With r2SCAN+SOC, we obtain for C<sub>4</sub>OsSc<sub>3</sub> in Immm (remark: not checked against measurements; the lattice has imaginary phonons at 295 K in one or more functionals) a G/A (ballistic) across (111) of 0.437 ×10¹⁵ S/m² and an average Sharvin conductance per unit area over all plane orientations of 0.402 ×10¹⁵ S/m².
Calculations on Au<sub>3</sub>Hf in Pmmn (with the a axis shorter than b) with r2SCAN+SOC (remark: not checked against measurements) yield a G/A (ballistic) across (001) of 0.341 ×10¹⁵ S/m², a G/A (ballistic) across (100) of 0.464 ×10¹⁵ S/m², a G/A (ballistic) across (010) of 0.650 ×10¹⁵ S/m², a G/A (ballistic) across (110) of 0.526 ×10¹⁵ S/m², a G/A (ballistic) across (101) of 0.436 ×10¹⁵ S/m² and a G/A (ballistic) across (011) of 0.514 ×10¹⁵ S/m².